Computed values

## gas-phase reaction Ti(CH3CH(CH3)O)4 → TiH(CH3CH(CH3)O)3 + CH3C(CH3)O
transition-state theory on PBE0-D3(BJ) with Lindemann falloff results
remark: the same calculation in ωB97M-V missed its lab check on main-group rates; the saddle lies below the separated products
log10 of the rate constant in s⁻¹ at 300 °C in 100 Pa of N$_{2}$: -4.5

## organosilicate glass (SiCOH) with one methyl group to three Si (modelled as Si30C10O55H30), reaction Si-O + HCl → Si-Cl + H-O of one molecule with one Si-O bond, at one 1.63 Å bond picked as typical, with the attacked Si bonded to 3 O and 1 C, and the leaving O to 2 Si at an angle of 144° to the bond
transition-state theory on r2SCAN+rVV10 results
remark: not checked against measurements; the glass is a bond-switching model; may be several orders of magnitude too high; the highest of 2 saddles; no tunnelling or back reaction
decadic logarithm of the rate coefficient in s⁻¹ for a molecule in the site neighbouring the bond at 25 °C: -11.6
log10(r/s⁻¹) for the per-bond rate r at 25 °C and an equilibrium gas pressure of 1 bar: -24.6

## phosphosilicate glass with one P to eight Si (modelled as Si32P4O74), reaction P-O + H2O → P-OH + H-O of one molecule with one P-O bond, at one 1.56 Å bond picked for a low transition state, with the attacked P bonded to 4 O, and the leaving O to 1 P and 1 Si at an angle of 153° to the bond
transition-state theory on r2SCAN+rVV10 results
remark: not checked against measurements; the glass is a bond-switching model; other bonds change too; may be several orders of magnitude too high; the highest of 2 saddles; the H passes by way of another atom; rough, as the saddle's unstable mode wasn't resolved; a higher saddle may lie on the way; no tunnelling or back reaction
decadic logarithm of the rate coefficient in s⁻¹ for a molecule in the site neighbouring the bond at 25 °C: -10.4
log10(r/s⁻¹) for the per-bond rate r at 25 °C and an equilibrium gas pressure of 1 bar: -10.4

## inward diffusion of N at the W(110) surface, the most weakly bound atom of an adsorbed layer of 5.3 N atoms/nm² (3 per cell), with the others left on the surface, from its most stable site on the surface to that up to 2.15 Å deep
r2SCAN+rVV10 + harmonic transition-state theory on rescaled rev-vdW-DF2 geometries and vibrations results
remark: not checked against measurements
lg(k/s⁻¹) at 200 °C: -19.2
lg(k/s⁻¹) at 300 °C: -13.7
lg(k/s⁻¹) at 400 °C: -9.8

## hydrogen in-diffusion at Cu(111), the most weakly bound atom of an adsorbed layer of 15.8 H atoms/nm² (8 per cell), with the others left on the surface, from its most stable site on the surface to that up to 2.15 Å deep, no tunneling
rev-vdW-DF2 + harmonic transition-state theory results
remark: not checked against measurements
lg(k/s⁻¹) at 200 °C: 7.7
lg(k/s⁻¹) at 300 °C: 8.7
lg(k/s⁻¹) at 400 °C: 9.4

## hydrogenated amorphous silicon carbonitride (SiCN:H) with 39% H (modelled as Si36N22C28H54), reaction Si-C + H2O → Si-OH + H-C of one molecule with one Si-C bond, at one 1.92 Å bond picked for a low transition state, with the attacked Si bonded to 2 N and 2 C, and the leaving C to 1 H and 3 Si at angles of 93°, 102° and 146° to the bond
transition-state theory on r2SCAN+rVV10 results
remark: not checked against measurements; the glass is a bond-switching model; may be several orders of magnitude too high; no tunnelling or back reaction
decadic logarithm of the rate coefficient in s⁻¹ for a molecule in the site neighbouring the bond at 25 °C: -4.0
log10(r/s⁻¹) for the per-bond rate r at 25 °C and an equilibrium gas pressure of 1 bar: -4.1

## outward diffusion of H at the Si-terminated MnP-type RhSi(011) surface, axes b < a < c, 1.3 H atoms/nm², from its most stable site 2.15 to 4.3 Å deep to that up to 2.15 Å deep, no tunneling
r2SCAN+rVV10 + harmonic transition-state theory on rescaled rev-vdW-DF2 geometries and vibrations results
remark: not checked against measurements
lg(k/s⁻¹) at 200 °C: 8.5
lg(k/s⁻¹) at 300 °C: 9.3
lg(k/s⁻¹) at 400 °C: 9.8

## borophosphosilicate glass with three B and two P to 14 Si (modelled as Si28B6P4O75), reaction P-O + H2 → P-H + H-O of one molecule with one P-O bond, at one 1.56 Å bond picked as typical, with the attacked P bonded to 4 O, and the leaving O to 1 P and 1 Si at an angle of 147° to the bond
transition-state theory on r2SCAN+rVV10 results
remark: not checked against measurements; the glass is a bond-switching model; may be several orders of magnitude too high; the highest of 2 saddles; the H passes by way of another atom; a higher saddle may lie on the way; no tunnelling or back reaction
decadic logarithm of the rate coefficient in s⁻¹ for a molecule in the site neighbouring the bond at 25 °C: -30.1
log10(r/s⁻¹) for the per-bond rate r at 25 °C and an equilibrium gas pressure of 1 bar: -31.8